Calculations on the etch step (*O)3SiF + Cl2(g) → (*O)2SiClF + *OCl (Cl2 breaking the Si-O back bond) on α-quartz SiO₂(10-10) with a vicinal silanol density of 7.6 nm⁻² (simulation box with 1.31 nm² in-plane area) with transition-state theory on rev-vdW-DF2//r2SCAN+rVV10 (remark: r2SCAN+rVV10 missed its lab check on barriers; a lower path may exist; the reference surface relaxed to a lower form) yield a decadic logarithm of the barrier-crossing frequency per vacant site in s⁻¹ from the gas at 1 Torr and 25 °C of -53.0, a decadic logarithm of the barrier-crossing frequency per vacant site in s⁻¹ from the gas at 1 Torr and 250 °C of -29.2, a decadic logarithm of the barrier-crossing frequency per vacant site in s⁻¹ from the gas at 1 Torr and 600 °C of -16.3, a log10 of the rate constant in s⁻¹ for reaction from the adsorbed state at 25 °C of -48.3, a log10 of the rate constant in s⁻¹ for reaction from the adsorbed state at 250 °C of -22.4 and a log10 of the rate constant in s⁻¹ for reaction from the adsorbed state at 600 °C of -8.6.

Calculations on a C atom (bonded to 3 H, and to Ir of the surface) of intact adsorbed CH3 on (111) surface of iridium with 25% of its fcc hollows occupied by oxygen in a 2×2 superstructure (at a coverage of 0.98/nm²) with PBEsol ΔSCF on r2SCAN+rVV10 geometries (remark: not checked against measurements) yield a C 1s BE shift from C with 4 bonded H neighbors in CH₄ vapor (WF of the adsorbate-free surface added) of -2.58 eV.

With DFT (PBEsol), we obtain for the Zr–vacancy pair moving on the W sublattice in W [Im-3m] (path: the lowest for long-range travel) (remark: this method missed its lab check) a ΔVm (> 0 if the migration barrier rises under compression) of 0.6 Å³, a biaxial strain sensitivity of the activation energy for migration, (110) plane, tension positive, signed minimum over orientations of -71 meV/%, a rate of change of the diffusion barrier with equibiaxial tensile strain in the (110) plane, highest value over orientations of 55 meV/%, a lowest (signed) strain coefficient of the migration energy among orientations, under uniaxial tension along [100] of -10 meV/% and a highest change in migration barrier per unit tensile strain over all orientations, uniaxial stress along [100] of 4 meV/%.

Calculations on interstitial H in a non-crystalline In-Al-Zn mixed oxide (In:Al:Zn = 3:1:2 by moles of metal) (154-atom supercell, sample 2) with HSE06 + transition-state theory with r2SCAN prefactors (remark: a learned potential made the glass; the activation energy is too high, to judge by measurements on In-Ga-Zn oxides) yield an Ea(D) of the defect (q = +1, 100–400 °C) of 1.32 eV and a lg(D0 / cm² s⁻¹), charge state +1, Arrhenius fit over 100–400 °C of -1.1.

With B3LYP-D4/C-PCM, we obtain for the second intermediate in the aqueous cleavage of the Si-Si bond of SiHF-Si on an edge of a ten-atom cage cut from silicon and capped with H, as on a (100) face (a cluster model of silicon) by OH⁻ with N(CH3)4⁺ (3 further explicit waters, etchant at 1 mol/L, its parts already together, associative path; at this point: with the bond broken and a new group on the center) a Si(central)–Si(leaving) bond length of 4.231 angstrom, an interatomic distance between Si and O in the new bond of 1.642 angstrom and an angle between the newly formed bond and the leaving-group bond of 41 deg.

With ωB97M-V/SMD//B3LYP-D4, we obtain for the aqueous cleavage of the Ta-O bond of TaO(OH)2-OTaO(OH)2 (a cluster model of Ta2O5) by F⁻ (3 further explicit waters, etchant at 1 mol/L, a path on which the metal first binds the new group) (remark: this method missed its lab check; includes the metal's uptake of water; the metal may hold too few waters; forms with a further bridge, which can be much lower, were left out) a ΔE_elec (separated reactants → INT, bond intact, new metal-bound group other than H2O) of -205.1 kJ mol⁻¹ and a ΔE(TS2, Ta–O cleavage) relative to separated reactants of -145.6 kJ mol⁻¹.

With r2SCAN+rVV10, we obtain for the band of the Ge-H stretch of GeH bonded to Ge and two Si (one mode per cell) at the reacting site after the step Ge2H6(g) → Ge2H5* + H* (at the two atoms of one dimer (bare Ge and bare Ge)) on Si(001)-2×1 surface without adsorbates (computational cell 2.4 nm² in area) (remark: the product may have lower forms) a harmonic frequency of 2064 cm-1, an anharmonic frequency (Morse estimate) of 1983 cm-1 and a harmonic wavenumber ν̃ of the deuterated analogue (D instead of H) of 1469 cm-1.

With harmonic transition-state theory on rev-vdW-DF2, we obtain for the reaction HCOOH* → HCO* + OH* on Ru(10-15) precovered with 1.8 PhEt per nm² (1.69 nm² cell, PhEt: ethylbenzene) (remark: this method missed its lab check on clean surfaces' barriers; an adsorbed state may be short-lived) a log10(k1/s⁻¹), forward step, T = 200 °C of 9.8, a log10(k1/s⁻¹), forward step, T = 300 °C of 10.2 and a log10(k1/s⁻¹), forward step, T = 400 °C of 10.6.